Calculations on the band of the C-C stretch of CH bonded to two C and Ru (the highest in wavenumber of 5 such; 2 modes per cell) at the reacting site after the step RuCp2 → Ru(C5H5)* + C5H5* on bare (0001)-oriented Ru (simulation cell of 1.0 nm²) with rev-vdW-DF2 (remark: such values missed their lab check in r2SCAN+rVV10; the product may have lower forms) yield an intensity-weighted ⟨ν̃_harm⟩ of 1338 cm^-1. Calculations on the band of the bend of OH bonded to Hf and Si (one mode per cell) at the reacting site after the step Hf-O-H* + TiCl4 → Hf-O-TiCl3* + HCl (earlier: HfCl4 binds at O-H and loses Cl as HCl, then H2O replaces the grafted group's Cl with OH, releasing HCl (three times)) on (101) surface of α-cristobalite SiO2 with 4.9 Q³ silanols/nm² (simulation cell of 1.6 nm²) with GGA-PBEsol (remark: such values missed their lab check in r2SCAN+rVV10; the product may have lower forms) yield a ν̃_harm of 1075 cm^-1. With RPBE at r2SCAN's lattice, we obtain for the complex formed by the H interstitial and an O vacancy defect in wurtzite BeO (charge -3, C1 symmetry, local vibrational mode: the highest of 3, mainly a stretch of Be-H) (remark: rough, as the stretch pulls hard on its neighbours) a harmonic vibrational frequency (104-site supercell, single k-point) of 2040 cm^-1. With rev-vdW-DF2, we obtain for the band of the symmetric C-H stretch of CH2 bonded to C and Ru (mixed with the antisymmetric C-H stretch of CH3 bonded to C; 2 modes per cell) at the reacting site after the step Ru(dmbd)(CO)3 → Ru(dmbd)(CO)2* + CO* (dmbd = 2,3-dimethylbutadiene) on bare (110)-oriented Mo (simulation cell of 1.1 nm²) (remark: such values missed their lab check in r2SCAN+rVV10; the product may have lower forms) an intensity-weighted ⟨ν̃_harm⟩ of 3028 cm^-1. With rev-vdW-DF2, we obtain for the band of the S-H stretch of weakly hydrogen-bonded SH2 bonded to Zn (the 2nd highest in wavenumber of 4 such; one mode per cell) on zincblende ZnS(110) surface with one H2S adsorbed per surface Zn atom and 1/3 of the molecules dissociated to SH + H (simulation cell of 1.2 nm²) a ν̃_harm of 2314 cm^-1. With RPBE at r2SCAN's lattice, we obtain for the complex formed by a N dopant on an O site and an Al dopant on an Y site in cubic Y2O3 (charge 0, C1 symmetry, local vibrational mode: the 2nd highest of 2, mainly a stretch of O-Al) (remark: its lab check passed, but had no case like this; may lie within the host's longitudinal optical band) a ν_harm of 622 cm^-1. Calculations on a gain peak (mostly the O-H stretch of hydrogen-bonded OH bonded to Si) in the infrared difference spectrum (after less before, reacting groups only, field normal to the surface, 20 cm-1 line width) of the step O-Si(SiCl3)Cl2* + H2O → O-Si(SiCl3)Cl(OH)* + HCl (earlier: Si2Cl6 binds at O-H and loses Cl as HCl; SiCl3 = trichlorosilyl) on amorphous InGaZnO4 with 6.9 OH/nm² (simulation cell of 1.2 nm²) with r2SCAN+rVV10 (remark: such values missed their lab check in r2SCAN+rVV10; one small patch, and a learned potential made the glass; the product may have lower forms) yield a ν̃_harm of 3100 cm^-1. Calculations on the band of the skeletal bend at C bonded to four Si (mixed with the motion of the slab's own bonds; symmetric Si-C stretch of C bonded to four Si; one mode per cell) at the reacting site after the step Si2H6(g) → Si2H5* + H* (at the two atoms of one dimer (bare Si and bare C)) on pristine Si(001)(2×1) (simulation cell of 2.4 nm²) with rev-vdW-DF2 (remark: the product may have lower forms) yield a ν̃_harm of 575 cm^-1. Calculations on the band of the Hf-Cl stretch of Cl bonded to Hf (2 modes per cell) at the reacting site after the step O-H* + HfCl4 → O-HfCl3* + HCl on AlN(10-10) surface with each top-layer Al capped by one OH and each top-layer N by one H (simulation cell of 0.9 nm²) with rev-vdW-DF2 (remark: the product may have lower forms; less sure, as it couples to atoms that were held) yield an intensity-weighted ⟨ν̃_harm⟩ of 328 cm^-1. Calculations on Al on Si's site next to interstitial H in 3C-SiC [F-43m] (3C polytype, charge 0, Cs symmetry, local vibrational mode: the 3rd highest of 3, a bend or wag of H across its bond to C, in a phonon gap) with r²SCAN (remark: its lab check passed, but had no case like this) yield a ν_harm of 691 cm^-1. With GGA-PBEsol, we obtain for the band of the bend of OH bonded to two La (mixed with the bend of OH bonded to three La; the 2nd highest in wavenumber of 3 such; one mode per cell) at the reacting site before the step O-H* + HfCl4 → O-HfCl3* + HCl on hydroxylated h-La2O3(0001) (10.0 OH nm⁻²) (simulation cell of 1.2 nm²) (remark: such values missed their lab check in r2SCAN+rVV10; one of several forms of this termination) a ν̃_harm of 697 cm^-1. Calculations on the band of the umbrella of CH3 bonded to Si (3 modes per cell) at the reacting site after the step SiMe3(NMe2) → SiMe3* + NMe2* on θ_O = 0.5 ML on W(110), threefold hollow sites, (2×1) (simulation cell of 1.1 nm²) with rev-vdW-DF2 (remark: such values missed their lab check in r2SCAN+rVV10; the product may have lower forms) yield an intensity-weighted ⟨ν̃_harm⟩ of 1243 cm^-1. With r²SCAN, we obtain for Sn on C's site next to interstitial C in C [Fd-3m] (charge +1, Cs symmetry, local vibrational mode: the 4th highest of 4 found about its light atoms, mostly of atoms other than the defect's C) (remark: the defect has a further local mode, which wasn't calculated) a ν_harm of 1399 cm^-1 and a harmonic frequency with ¹³C substituted for ¹²C at the defect C atom of 1398 cm^-1. Calculations on the complex formed by a N dopant on a P site and a Mg dopant on a Ga site in zinc blende GaP (charge -1, C3v symmetry, local vibrational mode: the 2nd highest of 3, mainly a stretch of Mg-N) with PBEsol at r2SCAN's lattice yield a harmonic vibrational frequency (64-site supercell, single k-point) of 488 cm^-1. With rev-vdW-DF2, we obtain for the band of the symmetric C-H stretch of CH3 bonded to Si (3 modes per cell) at the reacting site after the step O-H* + SiMe3(NMe2) → O-SiMe3* + HNMe2 on β-Si3N4(0001) covered with OH (6.0 nm⁻²) and NH (6.0 nm⁻²) (simulation cell of 1.5 nm²) (remark: such values missed their lab check in r2SCAN+rVV10; the product may have lower forms) an intensity-weighted ⟨ν̃_harm⟩ of 2930 cm^-1. Calculations on the complex formed by the H interstitial and a N dopant on an O site in MgO [Fm-3m] (charge +1, Cs but nearly C3v symmetry, local vibrational mode: the 3rd highest of 3, a bend or wag of H across its bond to N) with HSE06 at r2SCAN's lattice yield a ν_harm of 970 cm^-1. Calculations on the complex formed by a C dopant on an O site and a C dopant on an Al site in corundum (Al2O3) (charge 0, C1 symmetry, local vibrational mode: the highest of 3, shared by the defect's C and C) with RPBE at r2SCAN's lattice (remark: its lab check passed, but had no case like this) yield a ν_harm of 1506 cm^-1. With RPBE at r2SCAN's lattice, we obtain for the H interstitial in ZrSiO4 [I4_1/amd] (charge +1, C1 symmetry, local vibrational mode: the 2nd highest of 4, a bend or wag of H across its bond to O) a ν_harm of 1222 cm^-1. With RPBE at r2SCAN's lattice, we obtain for Be on Ga's site next to N on As's site in zinc-blende GaAs [F-43m] (charge -1, C3v symmetry, local vibrational mode: the highest of 4, shared by the defect's N and Be) a harmonic vibrational frequency (64-site supercell, single k-point) of 578 cm^-1. Calculations on B on Si's site next to Sb on Si's site in zinc-blende SiGe [F-43m] (an ordered alloy, charge 0, Cs symmetry, local vibrational mode: the highest of 3) with RPBE at r2SCAN's lattice yield a harmonic vibrational frequency (64-site supercell, single k-point) of 568 cm^-1. Calculations on the band of the bend of OH bonded to two Hf (the 2nd highest in wavenumber of 4 such; one mode per cell) at the reacting site after the step O-H* + Si(nPr)Cl3 → O-Si(nPr)Cl2* + HCl on hydroxylated m-HfO2(-111) with 2.3 terminal and 2.3 bridging OH groups per nm² (simulation cell of 1.3 nm²) with GGA-PBEsol (remark: such values missed their lab check in r2SCAN+rVV10; the product may have lower forms) yield a ν̃_harm of 1027 cm^-1. Calculations on a gain peak (mostly the O-H stretch of weakly hydrogen-bonded OH bonded to two Zr) in the infrared difference spectrum (after less before, reacting groups only, field normal to the surface, 20 cm-1 line width) of the step O-H* + HfCl4 → O-HfCl3* + HCl on hydroxylated m-ZrO2(001) (7.5 μ-OH per nm²) (simulation cell of 1.1 nm²) with r2SCAN+rVV10 (remark: such values missed their lab check in r2SCAN+rVV10; the product may have lower forms) yield a ν̃_harm of 3732 cm^-1. Calculations on Ag on Cd's site next to Na on Cd's site in zinc-blende CdTe [F-43m] (charge 0, Cs symmetry, local vibrational mode: the 3rd highest of 4 found about its light atoms) with HSE06 at r2SCAN's lattice (remark: may lie within the host's longitudinal optical band) yield a harmonic vibrational frequency (64-site supercell, single k-point) of 164 cm^-1. Calculations on the band of the symmetric Ti-O stretch of O bonded to three Ti (mixed with the symmetric Ti-O stretch of OH bonded to three Ti; the higher in wavenumber of 2 such; one mode per cell) on TiN(111) terminated by a full O layer in the next N positions, with H bound to one O in three (simulation cell of 0.9 nm²) with rev-vdW-DF2 (remark: such values missed their lab check in r2SCAN+rVV10; an idealized termination) yield a ν̃_harm of 610 cm^-1. Calculations on O on S's site next to Ti on Mo's site in 2H-MoS2 [P63/mmc] (2H polytype, at the measured lattice, charge -2, Cs symmetry, local vibrational mode: the 2nd highest of 3) with GGA-PBEsol (remark: may lie within the host's longitudinal optical band) yield a ν_harm of 491 cm^-1. With GGA-PBEsol, we obtain for the band of the rock of CH3 bonded to Si (mixed with the wag of SiH2 bonded to C and Si; 2 modes per cell) at the reacting site after the step SiH3CH3(g) → SiH2CH3* + H* (at the two atoms of one dimer (bare Si and bare Si)) on clean Si0.25Ge0.75(001)-2×1 (simulation cell of 2.5 nm²) (remark: the product may have lower forms) an intensity-weighted ⟨ν̃_harm⟩ of 822 cm^-1.